Calculated properties

gas-phase reaction MoO2Br2 + Si(OH)(OSiH3)3 → MoO2(OH)Br + SiBr(OSiH3)3, second reactant: a molecular model of a lone silanol; surface modeled: silica | PW6B95-D3(BJ)//ωB97X-D3(BJ) (remark: not checked against measurements) | activation enthalpy ΔH‡ at 298 K for the singlet pathway from isolated reactants 73.0 kJ/mol
gas-phase reaction BiMe3 + HF → BiMe2F + CH4 | CCSD(T)//PBE0-D3(BJ) (remark: not checked against measurements; the barrier from the reactants' complex may be much higher) | H_TS − ΣH(separated reactants) at 298 K, one step 112.2 kJ/mol
gas-phase reaction InEt2(hmds) → InHEt(hmds) + C2H4, hmds: bis(trimethylsilyl)amido | PBE0-D3(BJ) (remark: not checked against measurements) | ΔH^‡(298 K), single step 174.6 kJ/mol | single-step entropy of activation, ΔS‡, at 298 K and 1 bar -14 J/(mol K)
gas-phase reaction Ga(NiPr2)3 → Ga(NHiPr)(NiPr2)2 + propene | PBE0-D3(BJ) (remark: not checked against measurements) | ΔH^‡(298 K), single step 259.9 kJ/mol | single-step entropy of activation, ΔS‡, at 298 K and 1 bar -2 J/(mol K)
gas-phase reaction SiH3OCH3 → SiHOCH3 + H2 | RPBE//PBE0-D3(BJ) (remark: the same calculation in ωB97M-V missed its lab check on main-group barriers) | ΔH‡_298 (single step) 232.7 kJ/mol
gas-phase conversion of CrO2Cl2 to CrO2(SiH3)Cl via silylation by Si2H6 with release of SiH3Cl | ωB97M-V//ωB97X-D3(BJ) (remark: not checked against measurements) | activation enthalpy ΔH‡ at 298 K for the singlet pathway from isolated reactants 137.1 kJ/mol
the gas-phase reaction SiH3Br → SiH2 + HBr | ωB97M(2)//PBE0-D3(BJ) (remark: not checked against measurements; the saddle lies below the separated products) | ΔH^‡(298 K), single step 296.8 kJ/mol
gas-phase reaction MoOF4 + SiH(OSiH3)3 → Mo(Si(OSiH3)3)(OH)F4, second reactant: a molecular model of a hydride; surface modeled: silica | ωB97M-V//ωB97X-D3(BJ) (remark: not checked against measurements) | activation enthalpy ΔH‡ at 298 K for the singlet pathway from isolated reactants 214.7 kJ/mol
gas-phase oxidative addition Pt(CH3)2(cod) + SiH4 → PtH(SiH3)(CH3)2(cod), cod: 1,5-cyclooctadiene | ωB97M-V//ωB97X-D3(BJ) (remark: this method missed its lab check on activation energies) | activation enthalpy ΔH‡ at 298 K for the singlet pathway from isolated reactants 57.8 kJ/mol
the gas-phase reaction Zn(iPr)2 → ZnH(iPr) + propene | PBE0-D3(BJ) (remark: not checked against measurements) | ΔH^‡(298 K), single step 180.5 kJ/mol | single-step entropy of activation, ΔS‡, at 298 K and 1 bar -2 J/(mol K)
gas-phase reaction In(OMe)3 + H2O → In(OH)(OMe)2 + MeOH | CCSD(T)//PBE0-D3(BJ) (remark: not checked against measurements; the saddle lies below the separated products; the reactants first form a complex; the barrier from the reactants' complex may be much higher) | H_TS − ΣH(separated reactants) at 298 K, one step -52.8 kJ/mol
the gas-phase reaction Ge(NEtMe)4 + NH3 → Ge(NH2)(NEtMe)3 + HNEtMe | ωB97M(2)//PBE0-D3(BJ) (remark: not checked against measurements; the barrier from the reactants' complex may be much higher) | H_TS − ΣH(separated reactants) at 298 K, one step 134.5 kJ/mol